With r2SCAN-D4//ωB97X-D3(BJ), we obtain for the gas-phase DI process e⁻ + Co(OAc)₃ → 2e⁻ + Co(OAc)₂⁺ + OAc (remark: not checked against measurements) a thermodynamic threshold (T = 0 K) of 10.62 eV.

With CCSD(T)//ωB97X-D3(BJ), we obtain for the gas-phase dissociative ionization e⁻ + PhCF3 → C7H5F2 (SMILES F[C](F)c1ccccc1) + F⁺ + 2 e⁻ (parent molecule: trifluoromethylbenzene) a thermodynamic threshold (T = 0 K) of 22.46 eV.

With CCSD(T)//ωB97X-D3(BJ), we obtain for the gas-phase ion-pair formation e⁻ + Sc(NH2)(OEt)2 → Sc(OEt)2⁺ + NH2⁻ + e⁻ (remark: not checked against measurements) a thermodynamic threshold (T = 0 K) of 9.22 eV.

Calculations on the gas-phase dissociative electron attachment e⁻ + FeCpMe(CO)2 → FeCp(CO)2⁻ + CH3 with r2SCAN-D4//ωB97X-D3(BJ) (remark: not checked against measurements; the double hybrid and the other functionals disagree) yield a thermodynamic threshold (T = 0 K) of 0.34 eV.

With B2GP-PLYP-D3(BJ)//ωB97X-D3(BJ), we obtain for the gas-phase dissociative electron attachment e⁻ + Ni(Me-amd)2 → Ni(Me-amd)⁻ (rearranged) + Me-amd (Me-amd: N,N'-dimethylacetamidinato) (remark: not checked against measurements; lacks the spin-orbit correction) a thermodynamic threshold (T = 0 K) of 3.02 eV.

With B2GP-PLYP-D3(BJ)//ωB97X-D3(BJ), we obtain for the gas-phase ion-pair formation e⁻ + TeH(OtBu) → Te(OtBu)⁺ + H⁻ + e⁻ (remark: not checked against measurements) a thermodynamic threshold (T = 0 K) of 9.83 eV.

With B2GP-PLYP-D3(BJ)//ωB97X-D3(BJ), we obtain for the gas-phase ion-pair formation e⁻ + SnMe3(NMe2) → SnMe3⁻ + NMe2⁺ (rearranged) + e⁻ (remark: not checked against measurements) a thermodynamic threshold (T = 0 K) of 6.92 eV.

With B2GP-PLYP-D3(BJ)//ωB97X-D3(BJ), we obtain for the gas-phase ion-pair formation e⁻ + PH(NEtMe)2 → P(NEtMe)2⁺ + H⁻ + e⁻ (remark: not checked against measurements) a thermodynamic threshold (T = 0 K) of 7.89 eV.

Calculations on the gas-phase dissociative ionization e⁻ + Cu(NMe2)2 → Cu(NMe2) + NMe2⁺ (rearranged) + 2 e⁻ with PBE0-D3(BJ)//ωB97X-D3(BJ) (remark: not checked against measurements) yield a thermodynamic threshold (T = 0 K) of 8.55 eV.

With PBE0-D3(BJ)//ωB97X-D3(BJ), we obtain for the gas-phase ion-pair formation e⁻ + MnCp(CO)2(NH3) → MnCp(CO)(NH3)⁻ (as loosely held pieces) + CO⁺ + e⁻ (remark: not checked against measurements; the double hybrid and the other functionals disagree) a thermodynamic threshold (T = 0 K) of 15.09 eV.

Calculations on the gas-phase ion-pair formation e⁻ + V(NtBu)F3 → VF3⁻ + NtBu⁺ (rearranged) + e⁻ with B2GP-PLYP-D3(BJ)//ωB97X-D3(BJ) (remark: not checked against measurements) yield a thermodynamic threshold (T = 0 K) of 8.96 eV.

Calculations on the gas-phase dissociative electron attachment e⁻ + TiCl4(NCMe) → TiCl3(NCMe) + Cl⁻ (NCMe: acetonitrile) with CCSD(T)//ωB97X-D3(BJ) (remark: not checked against measurements; some of this molecule's thresholds have a large triples correction) yield a thermodynamic threshold (T = 0 K) of -0.29 eV.

Calculations on the gas-phase dissociative ionization e⁻ + Pt(CO)2(py) → Pt(CO)(py)⁺ + CO + 2 e⁻ (py: pyridine) with r2SCAN-D4//ωB97X-D3(BJ) (remark: not checked against measurements) yield a thermodynamic threshold (T = 0 K) of 8.60 eV.

Calculations on the gas-phase dissociative ionization e⁻ + SbMe2(tBu) → SbMe2⁺ + tBu + 2 e⁻ with ωB97M-V//ωB97X-D3(BJ) (remark: not checked against measurements) yield a thermodynamic threshold (T = 0 K) of 9.63 eV.

With CCSD(T)//ωB97X-D3(BJ), we obtain for the gas-phase dissociative ionization e⁻ + SnMe3(SMe) → SnMe3 + SMe⁺ (rearranged) + 2 e⁻ (remark: not checked against measurements) a thermodynamic threshold (T = 0 K) of 11.01 eV.

With B2GP-PLYP-D3(BJ)//ωB97X-D3(BJ), we obtain for the gas-phase dissociative electron attachment e⁻ + VCl3(NHtBu) → VCl2(NHtBu) + Cl⁻ (remark: not checked against measurements; spin-contaminated) a thermodynamic threshold (T = 0 K) of -0.67 eV.